formula & case & theory & remark & result \\
\hline
amorphous InGaZnO4 with 6.9 OH per nm² & Mo atom (bonded to 2 O and 2 Cl, and to 2 O of the surface) of intact adsorbed MoO2Cl2, coverage 0.86 per nm² & HSE06 ΔSCF on r²SCAN+rVV10 geometries & its lab check passed, but had no case like this; one small patch, and a learned potential made the glass; the surface is metastable, as it has a lower form; partly dissociated, with a bond stretched by over 18%; its calibration, in a metal, may not carry over; at best metastable, as a reacted form is lower; a bond of the surface opens; less sure, as electrons probably drifted into a level that the hole pulls down; functionals disagree widely; less sure for a transition metal in a compound & Mo 3d5/2 XPS binding energy referred to the vacuum level of the surface before adsorption and calibrated to a single measured peak 238.05 eV \\
CH₃C(C)C(CH₃)O(ads) → CH₃C(C)C(CH₂)O(ads) + H(ads) on the Ru(0001) surface & - & harmonic transition-state theory on optB88-vdW//rev-vdW-DF2 & the same calculation in rev-vdW-DF2 missed its lab check on barriers & log10 k_f(200 °C) in s⁻¹ 6.5; log10 k_f(300 °C) in s⁻¹ 7.5; log10 k_f(400 °C) in s⁻¹ 8.2; log10 of the backward rate constant in site⁻¹ s⁻¹ at 300 °C and unit coverages 6.2 \\
amorphous InGaZnO_x (In/Ga/Zn molar ratio 1/1/2) & O atom (bonded to 1 In and 2 Zn; 2.76 Å from the defect) at interstitial H (charge -1; as a hydroxyl; nearest metals Ga at 2.5 Å, Zn at 2.8 Å, In at 2.9 Å, Ga at 3.0 Å and Zn at 3.3 Å) & HSE06 on r²SCAN geometries & such values missed their lab check; a learned potential made the glass; metals trap two of the electrons, and in HSE06 such forms are almost never as stable as charge +1; includes a lasting rearrangement of the glass & oxygen-17 quadrupolar coupling C_Q 3.48 MHz \\
bare W(110) & reaction Hf(NMe2)4 → Hf(NMe2)3* + NMe2* (Hf(NMe2)4 = tetrakis(dimethylamido)hafnium) at a full inhibitor layer of 1-hexyne (bound by BuCCH → C6H9* + ½ H2; 5.4 per nm²), 1.48 nm² cell, gas at 10 Pa & transition-state theory on r²SCAN+rVV10 & not checked against measurements; from a constrained structure, not a true saddle; the final products' energy is unknown; with estimated vibrations & log10 of the net turnover frequency in s⁻¹ at 150 °C, neglecting competing reactions -74.5; log10 of the net turnover frequency in s⁻¹ at 250 °C, neglecting competing reactions -61.6; log10 of the net turnover frequency in s⁻¹ at 350 °C, neglecting competing reactions -52.8 \\